Computed values

Calculations on Ti3Al [P63/mmc, no. 194] (+2.4% biaxial strain in the (10-10) plane) with HSE yield a calculated electronic band gap of 0.0 eV. In the lab, unstrained Ti3Al (P63/mmc) shows a band gap of 0 eV (metallic, no gap).